Simulation summary

r2SCAN+SOC predicts that PuGa [P4/mmm] (remark: not the ground state; doubtful: it includes the strain energy of another functional's geometry) has an energy relative to the I4/mmm structure of 51.73 meV/atom.
OFR2 predicts that Rh2Al3 [P-3m1] (remark: doubtful: it includes the strain energy of another functional's geometry) has an energy relative to the I4/mmm structure of 33.50 meV/atom.
RPA@r2SCAN gives GaSe [Fm-3m] an energy relative to the I4/mmm structure of 58.93 meV/atom.
r2SCAN-L gives Ag2Zn5Al [I4/mmm] (initially I4mm) (remark: doubtful: it includes the strain energy of another functional's geometry) an energy relative to the I4/mmm structure of -0.020 meV/atom.